Computed values

| compound | space group | functional | μ_0M (PBE) [T] |
|---|---|---|---|
| NaMnWCl6 | R3 | PBE | 0.11 |
| potassium hexachlorotechnetate | P-3m1 | PBE | 0.00 |
| Mn4Rh | I4/m | PBE | 0.00 |
| KBiFe2O5 | P4/mmm | PBE | 0.00 |